{"formula": "Ge2Bi2Te3Se3", "sg": "Cm", "xc": "evGW0@r2SCAN", "calculated electronic band gap [eV]": 0.91}